PdSe2Cl6 in C2/c / r²SCAN+rVV10 / mean Bader charge (Pd): 0.46 e / mean Bader charge (Se): 0.82 e / mean Bader charge (Cl): -0.35 e
CaNiGeSi in Cmcm / r2SCAN meta-GGA / mean interband ε2 from 800 to 2500 nm: 21
Sc2TiSnC in P4/mmm / r2SCAN meta-GGA / volume: 17.4 Å³/atom
HfTi2Ni in P4/mmm / r2SCAN meta-GGA / resistivity times mean free path along worst axis: 13.5 ×10⁻¹⁶ Ω m²
AgI₁₂Mn₅ in C2/m, monoclinic / r²SCAN+U+rVV10 / volume: 33.8 Å³/atom
C22H16N2 in P-1 / r²SCAN+rVV10 / elastic constant (C44): 8.0 GPa / elastic constant (C55): 8.9 GPa / elastic constant (C66): 21.5 GPa / elastic constant (C14): -6.2 GPa / elastic constant (C15): 5.9 GPa / elastic constant (C16): -14.2 GPa
C₃Mo₂V₂ in C2/m, monoclinic / r2SCAN meta-GGA / elastic constant (C11): 487 GPa / elastic constant (C12): 157 GPa / elastic constant (C13): 164 GPa / elastic constant (C22): 474 GPa / elastic constant (C23): 94.9 GPa / elastic constant (C33): 526 GPa
boehmite (aluminum oxyhydroxide) in Cmc2₁, orthorhombic / HSE06 hybrid DFT / calculated band gap: 7.34 eV
Br₇STa₃ in Cm, monoclinic / r²SCAN+rVV10 / electron mass (at 3° from the normal to the ab plane): 1.6 m_e / electron mass (along b): 3.5 m_e / electron mass (at 3° from a): 10 m_e
CuLaS₃Sn in P2₁/m, monoclinic / HSE06 hybrid DFT / calculated band gap: 2.15 eV
CuSbV in I4/mmm, tetragonal / r²SCAN + spin-orbit coupling / orbital moments (spins along c, V): -0.029 μB / orbital moments (spins along a, V): -0.017 μB
CoFe₄IrSi₂ in P4̄m2, tetragonal / r2SCAN meta-GGA / net magnetic moment: 1.31 μB/atom
Co₂CsS₂ in I4/mmm, tetragonal / r2SCAN meta-GGA / wavelength (dip in reflectance): 670 nm / reflectance (dip in reflectance): 22 %
Pd2AuAl2 in Cmc21 / r2SCAN meta-GGA / mean Bader charge (Pd): -1.18 e / mean Bader charge (Au): -1.39 e / mean Bader charge (Al): 1.87 e
Hf₂ScZn₆ in P6/mmm, hexagonal / r2SCAN meta-GGA / absorption of a small sphere in water (400 to 700 nm): 20 μm²/μm³ / absorption of a small sphere in water (700 to 1350 nm): 6.7 μm²/μm³
BaRu2Xe5F22 in Fmmm / r2SCAN meta-GGA / gap slope with pressure: -44.8 meV/GPa / calculated gap slope with log volume: 0.79 eV / calculated least direct gap slope with log volume: 2.83 eV / log moment slope with log volume: 0.00 / hydrostatic bulk modulus: 17.7 GPa
MgSnF4 in P-1 / r²SCAN + spin-orbit coupling / valence spin splitting: 0.00 meV / valence spin splitting coefficient α: 0.00 eV Å / conduction spin splitting: 0.00 meV / conduction spin splitting coefficient α: 0.00 eV Å
Rb3Nb3O6(BO3)2 in P31m / r²SCAN + spin-orbit coupling / valence spin splitting: 0.00 meV / conduction spin splitting: 0.00 meV / conduction spin splitting coefficient α: 0.06 eV Å
Cs3PO3S in P21/m / r2SCAN meta-GGA / nearest neighbours (P–O): 1.53 Å / nearest neighbours (P–S): 2.11 Å / nearest neighbours (Cs–O): 2.93 Å
AsBa₄Br₂Sb in P2/m, monoclinic / r²SCAN+rVV10 / nearest neighbours (Ba–As): 3.26 Å / nearest neighbours (Ba–Sb): 3.37 Å / nearest neighbours (Ba–Br): 3.47 Å
NbBe2 in Fd-3m / r2SCAN meta-GGA / plasma frequency: 2.97 eV / rms Fermi velocity: 3.12 ×10⁵ m/s / resistivity times mean free path: 19.0 ×10⁻¹⁶ Ω m²
AuMg₃N in Pm3̄m, cubic / r2SCAN meta-GGA / states at Fermi level with spin-orbit coupling: 0.24 per eV per atom
Fe₄MoRu in F4̄3m, cubic / r2SCAN meta-GGA / log moment slope with log volume: 1.37 / hydrostatic bulk modulus: 187 GPa
Ga₂PtRu in P4/mmm, tetragonal / r2SCAN meta-GGA / elastic constant (C11): 283 GPa / elastic constant (C12): 199 GPa / elastic constant (C13): 152 GPa / elastic constant (C33): 340 GPa / elastic constant (C44): 63.0 GPa / elastic constant (C66): 80.0 GPa
C₁₂H₁₁IO in P1̄, triclinic / r²SCAN+rVV10 / volume: 10.1 Å³/atom
I₆KRb₃Tl₂ in C2/m, monoclinic / HSE06 hybrid DFT / calculated least direct gap: 4.20 eV / calculated band gap with spin-orbit coupling: 3.83 eV / calculated least direct gap with spin-orbit coupling: 3.83 eV
C18H42N4O4 in P-1 / r²SCAN+rVV10 / volume: 7.4 Å³/atom
Ba₂NRh in P4/mmm, tetragonal / r²SCAN+rVV10 / electrons outside the atoms per formula unit: 0.08
Mg₃NiRu₂Sn₃ in P6̄2m, hexagonal / r2SCAN meta-GGA / nearest neighbours (Mg–Ni): 2.55 Å / nearest neighbours (Mg–Ru): 2.74 Å / nearest neighbours (Ni–Sn): 2.78 Å
B₄S₇Sr in Pmn2₁, orthorhombic / r²SCAN shifted to the HSE06 gap / refractive index at 589 nm (along a): 2.53 / refractive index at 589 nm (along b): 2.49 / refractive index at 589 nm (along c): 2.53
Au₆Ba₂GeNi in R3̄m, rhombohedral / r2SCAN meta-GGA / colour CIELAB (L*): 73 / colour CIELAB (a*): 7 / colour CIELAB (b*): -3 / colour CIELAB (C*): 7
La6ZnBi2 in P-62m / r²SCAN+rVV10 / states at Fermi level with spin-orbit coupling: 0.56 per eV per atom